Simulation summary

crystal & symmetry & method & result \\
\hline
C6H10N8O12Sr & C2/c & r2SCAN+rVV10 & electron effective mass parallel to the layers 9.7 m_0; electron DOS mass m_de 14 m_0; 300 K effective density of conduction-band states N_C 1.4e+21 per cm³; splitting between the lowest and second-lowest conduction bands 0.00 eV; effective mass (holes) 6.5 m_0; in-plane m_h* 4.4 m_0 \\
monoclinic C6H17Ag2N3O5S2 & P21, monoclinic & r2SCAN+rVV10 & electron effective mass parallel to the layers 0.82 m_0; electron DOS mass m_de 2.9 m_0; 300 K effective density of conduction-band states N_C 1.3e+20 per cm³; splitting between the lowest and second-lowest conduction bands 0.25 eV; effective mass (holes) 9.5 m_0; in-plane m_h* 6.3 m_0 \\
orthorhombic ZrGeTeSe3 & Cmc21, orthorhombic & r2SCAN+rVV10 & electron effective mass parallel to the layers 0.38 m_0; electron DOS mass m_de 0.75 m_0; 300 K effective density of conduction-band states N_C 1.6e+19 per cm³; splitting between the lowest and second-lowest conduction bands 0.00 eV; effective mass (holes) 0.60 m_0; in-plane m_h* 0.51 m_0 \\
MgMoPoO6 & P21212 & r2SCAN+rVV10 & electron effective mass parallel to the layers 1.1 m_0; electron DOS mass m_de 3.2 m_0; 300 K effective density of conduction-band states N_C 1.4e+20 per cm³; splitting between the lowest and second-lowest conduction bands 0.00 eV; effective mass (holes) 3.1 m_0; in-plane m_h* 5.6 m_0 \\
C8H4CaO4 & P21/c & r2SCAN+rVV10 & electron effective mass parallel to the layers 16 m_0; electron DOS mass m_de 9.2 m_0; 300 K effective density of conduction-band states N_C 7e+20 per cm³; splitting between the lowest and second-lowest conduction bands 0.00 eV; effective mass (holes) 12 m_0; in-plane m_h* 11 m_0 \\
CH5ClNO3PZn & P21/c & r2SCAN+rVV10 & electron effective mass parallel to the layers 0.76 m_0; electron DOS mass m_de 0.72 m_0; 300 K effective density of conduction-band states N_C 1.5e+19 per cm³; splitting between the lowest and second-lowest conduction bands 0.45 eV; effective mass (holes) 9.6 m_0; in-plane m_h* 6.8 m_0 \\
orthorhombic Ti2IBr3 & Pmn21, orthorhombic & r2SCAN+U+rVV10 & electron effective mass parallel to the layers 3.2 m_0; electron DOS mass m_de 3.7 m_0; 300 K effective density of conduction-band states N_C 1.8e+20 per cm³; gap to the next-higher conduction band in the same spin channel 0.00 eV; effective mass (holes) 11 m_0; in-plane m_h* 7.8 m_0 \\
monoclinic IrWSe4 & Cm, monoclinic & r2SCAN+rVV10 & electron effective mass parallel to the layers 1.5 m_0; electron DOS mass m_de 6.8 m_0; 300 K effective density of conduction-band states N_C 4.4e+20 per cm³; gap to the next-higher conduction band in the same spin channel 0.03 eV; effective mass (holes) 1.3 m_0; in-plane m_h* 0.97 m_0 \\
USnTe4 & Cmc21 & r2SCAN+rVV10 & electron effective mass parallel to the layers 3.2 m_0; electron DOS mass m_de 5.4 m_0; 300 K effective density of conduction-band states N_C 3.2e+20 per cm³; gap to the next-higher conduction band in the same spin channel 0.00 eV; energy distance to the bottom of the conduction band of opposite spin 0.65 eV; effective mass (holes) 0.84 m_0 \\
C2H8CaO6P2 & C2/c & r2SCAN+rVV10 & electron effective mass parallel to the layers 0.57 m_0; electron DOS mass m_de 0.58 m_0; 300 K effective density of conduction-band states N_C 1.1e+19 per cm³; splitting between the lowest and second-lowest conduction bands 1.02 eV; effective mass (holes) 5.1 m_0; in-plane m_h* 3.4 m_0 \\
GdS2Br2 & P-1 & r2SCAN+rVV10 & electron effective mass parallel to the layers 6.6 m_0; electron DOS mass m_de 13 m_0; 300 K effective density of conduction-band states N_C 1.1e+21 per cm³; gap to the next-higher conduction band in the same spin channel 1.19 eV; effective mass (holes) 29 m_0; in-plane m_h* 34 m_0 \\
triclinic In2Cr3F8 & P-1, triclinic & r2SCAN+U+rVV10 & electron effective mass parallel to the layers 1.1 m_0; electron DOS mass m_de 3.3 m_0; 300 K effective density of conduction-band states N_C 1.5e+20 per cm³; gap to the next-higher conduction band in the same spin channel 0.01 eV; hole density-of-states effective mass 22 m_0; N_V (300 K) 2.6e+21 per cm³ \\
monoclinic HfSnS4 & P2/m, monoclinic & r2SCAN+rVV10 & electron effective mass parallel to the layers 0.30 m_0; electron DOS mass m_de 0.52 m_0; 300 K effective density of conduction-band states N_C 9.4e+18 per cm³; splitting between the lowest and second-lowest conduction bands 2.15 eV; effective mass (holes) 0.95 m_0; in-plane m_h* 4.5 m_0 \\
monoclinic HgTeCl & C2/m, monoclinic & r2SCAN+rVV10 & electron effective mass parallel to the layers 0.19 m_0; electron DOS mass m_de 0.36 m_0; 300 K effective density of conduction-band states N_C 5.5e+18 per cm³; splitting between the lowest and second-lowest conduction bands 0.98 eV; effective mass (holes) 0.29 m_0; in-plane m_h* 0.22 m_0 \\